r²SCAN+rVV10 gives a Xe atom (no bond to the surface) of reacted XeF2 (split into Xe (with no bond to the surface) and 2 × F (on Si)) on H-terminated Si(100)-(2×1) (one H per dimer atom) (adsorbate coverage of 0.85 per nm²) (remark: other products may be lower) a height above the topmost non-hydrogen atom of the adsorbate-free surface of 3.4 Å.
LDA on r²SCAN+rVV10 geometries gives a substrate-free HfO2 film with a thickness of 8 cation layers, cut parallel to the (101) plane of the polar Pca21 crystal (ε_biaxial = +3%, 1 OH⁻(ads) on P+ and 1 H⁺(ads) on P− per cell of area 39 Å², polar axis ∥ [001]) (remark: not checked against measurements) a surface energy γ (mean of both faces, relative to the equally strained crystal and free H2O at 0 K) of 1.36 J m⁻², an energy relative to the bulk monoclinic (P21/c) phase without strain and free H2O at 0 K of 558.2 meV per cation, a relative energy of the identically strained bulk counterpart (unstrained monoclinic P21/c bulk taken as zero) of 149.0 meV per cation and an E_ads per charge pair put on the faces of the bare film by taking up H2O (negative if favourable) of -2.700 eV.